Computed values

Formula  Symmetry  Theory  Result
silver cadmium chloride (Ag2CdCl4)  I-42m  r²SCAN+rVV10  hole effective mass in the ab plane 2.9 m_e; c-axis hole mass mh,c 2.5 m_e
rubidium uranium tin sulfide (Rb2USnS4)  P2/m  r²SCAN+rVV10  effective mass of holes in the b direction 0.76 m_e
C11H16O2  P21  r²SCAN+rVV10  effective mass of holes in the b direction 12 m_e; hole effective mass at 23° from the a* axis 17 m_e
lanthanum scandium molybdenum oxide (LaScMoO6)  P312  r²SCAN  hole effective mass in the ab plane 3.2 m_e; c-axis hole mass mh,c 2.0 m_e
GaSr4ON3  Pbca  r²SCAN  c-axis hole mass mh,c 0.67 m_e; hole mass along the a-axis 0.68 m_e
OsRb2OCl5  I4mm  r²SCAN+rVV10  c-axis hole mass mh,c 38 m_e
barium titanium oxide (BaTi6O13)  P-1  r²SCAN  hole band mass in a direction inclined at 26° to [100] 2.3 m_e; hole effective mass at 42° from the normal to the ab plane 5.7 m_e; effective hole mass at 36 degrees from the direction perpendicular to the a–c plane 8.2 m_e
SrPuNbO6  P-31c  r²SCAN  hole effective mass in the ab plane 22 m_e
C30H36N2O2  P-1  r²SCAN+rVV10  effective mass of holes in the b direction 2.9 m_e; hole band mass in a direction inclined at 2° to [100] 4.2 m_e
Au3PoO6  C2/m  r²SCAN  effective mass of holes in the b direction 0.32 m_e; effective hole mass 19° away from the [101] direction 0.79 m_e; effective hole mass 21° away from the [10−1] direction 4.9 m_e
K6H2Cl3F  C2/m  r²SCAN+rVV10  effective mass of holes in the b direction 3.5 m_e
HgGeSe  P3m1  r²SCAN+rVV10  hole effective mass in the ab plane 2.3 m_e; c-axis hole mass mh,c 0.10 m_e